DFT results

Calculations on the gas-phase reaction ZnMe2(PMe3) → ZnMe2 + PMe3 with a collision-limit estimate on CCSD(T)//PBE0-D3(BJ) (remark: not checked against measurements; at the collision or kT/h limit) yield a log10(k∞,max/s⁻¹) at 200 °C of 13.0.
Calculations on gaseous IrOCl⁻ (doublet, anion of: chlorooxoiridium) with PBE0-D3(BJ)//ωB97X-D3(BJ) (remark: a ground state's spin is unsure) yield a ΔE_elec (quartet − doublet) of 0.10 eV.
Calculations on an O atom (neighbours Ga at 1.82 Å (which has 4 O), In at 2.06 Å (5 O), In at 2.15 Å (5 O)) in In-Ga-Zn oxide (amorphous, 4:2:3 metal atomic ratio) (sample 4, generated by quenching, no defect introduced, smeared by 1 eV, energy axis anchored to the peak position measured for ZnO) with LAK with a full core hole on r2SCAN geometries (remark: such values missed their lab check; a learned potential made the glass) yield an O K-edge absorption threshold (taken at a cross-section of 0.25 Mb) of 531.74 eV, an absorption-weighted mean photon energy ⟨E⟩ at the O K edge from 528 to 548 eV of 538.80 eV, a 1st peak energy in O K-XANES (of 5 peaks) of 533.2 eV, an E_peak (O K-edge XAS, 2nd of 5 peaks) of 536.4 eV, an O K-edge XANES peak position (peak 3 of 5) of 538.3 eV and an energy position of peak 4 of 5 in the O K-edge X-ray absorption near-edge structure of 541.9 eV.
Calculations on a surface Zn atom (bonded to 3 O, and to Cl of the adsorbate; 1.7 Å below the adsorbate-free surface's top heavy atom) beside intact adsorbed MoO2Cl2 on clean amorphous InGaZnO₄ surface (0.86 nm⁻² coverage) with r2SCAN on r2SCAN+rVV10 geometries (remark: one small patch, and a learned potential made the glass; partly dissociated, with a bond stretched by over 18%; at best metastable, as a reacted form is lower) yield a ground-state partial charge on Zn from Bader analysis of 1.26 e and a Bader charge on Zn in the core-hole state, including the charge of the hole of 1.84 e.